{"formula": "Pd2Cu2Au3", "sg": "C2/m, #12", "xc": "r²SCAN", "absolute value of eQV_zz/h at the copper nucleus [MHz]": 5.53, "frequency of the uppermost Cu NQR line [MHz]": 2.84}
{"formula": "C14H16CoN6O4S2", "sg": "P-1", "xc": "r²SCAN+rVV10", "absolute value of eQV_zz/h at the sulfur nucleus [MHz]": 36.3, "frequency of the uppermost S NQR line [MHz]": 18.2}
{"formula": "V2Rh3Pd", "sg": "Cmmm, #65", "xc": "r²SCAN", "absolute value of eQV_zz/h at the palladium nucleus [MHz]": 49.4, "frequency of the uppermost Pd NQR line [MHz]": 13.4}
{"formula": "BaB2Br8", "sg": "C2/c, #15", "xc": "r²SCAN+rVV10", "absolute value of eQV_zz/h at the boron nucleus [MHz]": 0.599, "frequency of the uppermost B NQR line [MHz]": 0.321}
{"formula": "Ba4GeSb", "sg": "C2/c, #15", "xc": "r²SCAN", "absolute value of eQV_zz/h at the antimony nucleus [MHz]": 81.0, "frequency of the uppermost Sb NQR line [MHz]": 23.0}
{"formula": "Cs4Na3CeF12", "sg": "Im-3m, #229", "xc": "r²SCAN", "absolute value of eQV_zz/h at the sodium nucleus [MHz]": 3.76, "frequency of the uppermost Na NQR line [MHz]": 1.89}
{"formula": "LaMgCu", "sg": "P-62m, #189", "xc": "r²SCAN", "absolute value of eQV_zz/h at the magnesium nucleus [MHz]": 1.37, "frequency of the uppermost Mg NQR line [MHz]": 0.389}
{"formula": "SrMnRhP2", "sg": "I-4m2", "xc": "r²SCAN", "absolute value of eQV_zz/h at the manganese nucleus [MHz]": 12.6, "frequency of the uppermost Mn NQR line [MHz]": 3.76, "V_zz at the Rh nucleus [×10²¹ V/m²]": 4.26, "asymmetry parameter of the electric field gradient at Rh": 0.46, "V_zz at the P nucleus [×10²¹ V/m²]": -3.63, "asymmetry parameter of the electric field gradient at P": 0.88}
{"formula": "LaNi2Al", "sg": "P63/mmc, #194", "xc": "r²SCAN", "absolute value of eQV_zz/h at the nickel nucleus [MHz]": 23.2, "frequency of the uppermost Ni NQR line [MHz]": 11.6, "V_zz at the Al nucleus [×10²¹ V/m²]": 3.94, "asymmetry parameter of the electric field gradient at Al": 0.00, "absolute value of eQV_zz/h at the aluminum nucleus [MHz]": 14.0, "frequency of the uppermost Al NQR line [MHz]": 4.19}
{"formula": "La2ScPt4Ga3", "sg": "P-4m2", "xc": "r²SCAN", "absolute value of eQV_zz/h at the scandium nucleus [MHz]": 11.6, "frequency of the uppermost Sc NQR line [MHz]": 2.48}
{"formula": "La2Pt6GaB", "sg": "I4mm, #107", "xc": "r²SCAN", "absolute value of eQV_zz/h at the gallium nucleus [MHz]": 17.8, "frequency of the uppermost Ga NQR line [MHz]": 8.91, "V_zz at the B nucleus [×10²¹ V/m²]": -0.73, "asymmetry parameter of the electric field gradient at B": 0.00, "absolute value of eQV_zz/h at the boron nucleus [MHz]": 0.721, "frequency of the uppermost B NQR line [MHz]": 0.360}
{"formula": "La2PtZnIn", "sg": "P21/m, #11", "xc": "r²SCAN", "absolute value of eQV_zz/h at the indium nucleus [MHz]": 54.2, "frequency of the uppermost In NQR line [MHz]": 8.98}
{"formula": "VMo2Si6", "sg": "C222", "xc": "r²SCAN", "absolute value of eQV_zz/h at the molybdenum nucleus [MHz]": 1.84, "frequency of the uppermost Mo NQR line [MHz]": 0.548}
{"formula": "Ca2Ni4AlSn3", "sg": "P-4m2, #115", "xc": "r²SCAN", "absolute value of eQV_zz/h at the aluminum nucleus [MHz]": 2.75, "frequency of the uppermost Al NQR line [MHz]": 0.825}
{"formula": "AcNiRuO6", "sg": "P312, #149", "xc": "r²SCAN+U", "absolute value of eQV_zz/h at the oxygen nucleus [MHz]": 4.90, "frequency of the uppermost O NQR line [MHz]": 1.32}
{"formula": "NiPd5Cu2", "sg": "Pbam", "xc": "r²SCAN", "absolute value of eQV_zz/h at the copper nucleus [MHz]": 3.55, "frequency of the uppermost Cu NQR line [MHz]": 1.87}
{"formula": "LiPb2SbTe4", "sg": "P2/m, #10", "xc": "r²SCAN+rVV10", "absolute value of eQV_zz/h at the antimony nucleus [MHz]": 66.4, "frequency of the uppermost Sb NQR line [MHz]": 19.8}
{"formula": "orthorhombic perovskite SrNbO3", "xc": "r²SCAN", "absolute value of eQV_zz/h at the niobium nucleus [MHz]": 4.34, "frequency of the uppermost Nb NQR line [MHz]": 0.717}
{"formula": "SrPd6As2", "sg": "P4/mmm", "xc": "r²SCAN", "absolute value of eQV_zz/h at the arsenic nucleus [MHz]": 99.6, "frequency of the uppermost As NQR line [MHz]": 49.8}
{"formula": "MgRuP", "sg": "P4/nmm, #129", "xc": "r²SCAN", "absolute value of eQV_zz/h at the ruthenium nucleus [MHz]": 23.7, "frequency of the uppermost Ru NQR line [MHz]": 7.11, "V_zz at the P nucleus [×10²¹ V/m²]": -3.96, "asymmetry parameter of the electric field gradient at P": 0.00}
{"formula": "SrIrZn", "sg": "Imma, #74", "xc": "r²SCAN", "absolute value of eQV_zz/h at the zinc nucleus [MHz]": 25.7, "frequency of the uppermost Zn NQR line [MHz]": 6.87}
{"formula": "LaZn2As2", "sg": "P-3m1, #164", "xc": "r²SCAN", "absolute value of eQV_zz/h at the zinc nucleus [MHz]": 0.602, "frequency of the uppermost Zn NQR line [MHz]": 0.181, "V_zz at the As nucleus [×10²¹ V/m²]": -5.85, "asymmetry parameter of the electric field gradient at As": 0.00, "absolute value of eQV_zz/h at the arsenic nucleus [MHz]": 44.0, "frequency of the uppermost As NQR line [MHz]": 22.0}
{"formula": "RuPtGa2", "sg": "P4/mmm, #123", "xc": "r²SCAN", "absolute value of eQV_zz/h at the gallium nucleus [MHz]": 7.75, "frequency of the uppermost Ga NQR line [MHz]": 3.88}
{"formula": "Rb2NaGaI4", "sg": "P2/m, #10", "xc": "r²SCAN+rVV10", "absolute value of eQV_zz/h at the gallium nucleus [MHz]": 1.90, "frequency of the uppermost Ga NQR line [MHz]": 0.952}